{"formula": "TaWS4", "sg": "Pmmn", "case": "sheet, 3 layers", "xc": "HSE06+D3(BJ)", "computed E_gap [eV]": 0.00}
{"formula": "Sc3GeS2", "sg": "Immm", "case": "(001) surface, 11.2 Å film", "xc": "PET-OMat-S (machine-learned potential)", "surface energy σ [J/m2]": 0.96}
{"formula": "SrInP (100)", "sg": "Pnma, No. 62", "case": "3.7 Å film", "xc": "DFT-r2SCAN", "VBM depth below vacuum [eV]": 3.73}
{"formula": "Ga₅Al₂Sb₇", "sg": "P1, No. 1", "case": "point defect v_Sb⁰ (site 3 of 4), 28-atom cell, from the pure elements", "xc": "DFT-r2SCAN", "remark": "doubtful: it includes the strain energy of another functional's geometry", "E_form [eV]": 3.45}
{"formula": "Zr2Fe8Si3Ge", "sg": "Amm2", "xc": "HISS", "remark": "doubtful", "atomic volume [Å³/atom]": 14.3}
{"formula": "Mg₂Au₃Bi", "sg": "P4/mmm, No. 123", "xc": "DFT-PBEsol", "remark": "without LO-TO splitting", "highest phonon wavenumber at q = 0 (without LO–TO splitting) [cm⁻¹]": 257}
{"formula": "ordered Mg₂.₅Zn₀.₅In", "sg": "C2/m, No. 12", "case": "point defect v_Zn⁰, 32-atom cell, from the pure elements", "xc": "DFT-r2SCAN", "E_form [eV]": 0.98}
{"formula": "Ti₂MoGe₂Si₄", "sg": "C222, No. 21", "xc": "DFT-r2SCAN", "unit-cell edge length a [Å]": 4.754, "cell parameter along the b axis [Å]": 8.268, "cell length c [Å]": 6.546, "density [g/cm3]": 5.800, "mean nearest-neighbour distance [Å]": 2.546, "shortest interatomic distance d_min [Å]": 2.502}
{"formula": "PdPt₃Te₅Se₃", "sg": "R3, No. 146", "xc": "DFT-HSE06", "computed E_gap [eV]": 0.00}
{"formula": "SrPb₂F₆ (001)", "sg": "Immm, No. 71", "case": "6.2 Å film", "xc": "DFT-HSE06", "computed Eg (direct) [eV]": 6.172}
{"formula": "MgTl₂MnF₆", "sg": "Fm3̄m, No. 225", "case": "point defect Cl_F, 1 in 18", "xc": "r2SCAN+rVV10", "total spin moment per cell [μB]": 15, "maximum local spin moment [μB]": 4.446}
{"formula": "Mn₇AsP₃", "sg": "P6̄m2, No. 187", "xc": "PET-OMat-S (machine-learned potential)", "θD from elastic constants [K]": 474.4}
{"formula": "YRh₇", "sg": "Fm3̄m, No. 225", "case": "point defect Ru_Rh (next to 12 Rh), 1 in 28", "xc": "DFT (LDA)", "near-Fermi-level density of states (DOS, window half-width ≈ 0.4 eV) [states/eV per atom]": 1.037}
{"formula": "magnesium telluride (100)", "sg": "P4₂/mnm, No. 136", "case": "7.8 Å film", "xc": "DFT-HSE06", "computed E_gap [eV]": 3.58, "observed": "bulk MgTe (phase not stated): band gap = 3.49 eV"}
{"formula": "V₃B₂", "sg": "P4/mbm, No. 127", "case": "point defect Au_V (12-fold site), 1 in 18", "xc": "DFT-r2SCAN", "near-Fermi-level density of states (DOS, window half-width ≈ 0.4 eV) [states/eV per atom]": 0.408}
{"formula": "eta-Ti₃N₂", "sg": "R3̄m, No. 166", "xc": "DFT-HSE06", "computed E_gap [eV]": 0.00}
{"formula": "BaZnGa₂Al", "sg": "I4̄m2, No. 119", "case": "point defect v_Ba⁰, 25-atom cell, from the pure elements", "xc": "PET-OMat-S (machine-learned potential)", "E_form [eV]": 2.82}
{"formula": "Bi₄Sb₂Se₉", "sg": "P1̄, No. 2", "xc": "r2SCAN+D3(BJ)", "formation energy from the elements [eV per atom]": -0.39}
{"formula": "Sc₅ZrP₆", "sg": "C2/m, No. 12", "xc": "DFT (LDA)", "remark": "doubtful", "near-Fermi-level density of states (DOS, window half-width ≈ 0.4 eV) [states/eV per atom]": 0.224}
{"formula": "Au₃Sb₂", "sg": "Ibam, No. 72", "case": "point defect P_Sb, 25% P", "xc": "DFT-HSE06", "near-Fermi-level density of states (DOS, window half-width ≈ 0.4 eV) [states/eV per atom]": 0.346}
{"formula": "Pb₃SnSe₄", "sg": "I4/mmm, No. 139", "xc": "DFT-r2SCAN", "formation energy from the elements [eV per atom]": -0.61}
{"formula": "CrIrNi (010)", "sg": "P2₁/m, No. 11", "case": "10.4 Å film", "xc": "DFT (LDA)", "near-Fermi-level density of states (DOS, window half-width ≈ 0.2 eV) [states/eV per atom]": 1.005}
{"formula": "Y₃FeAl₃Sn₂ (101̄0)", "sg": "P6̄2m, No. 189", "case": "18.6 Å film", "xc": "PET-OMat-S (machine-learned potential)", "surface energy σ [J/m2]": 0.90}
{"formula": "ordered Ga₂.₅Al₀.₅N₂P", "sg": "R3, No. 146", "case": "point defect B_Ga (next to 4 N), 1 in 10", "xc": "r2SCAN+rVV10", "ΔE_sub [eV]": 2.94}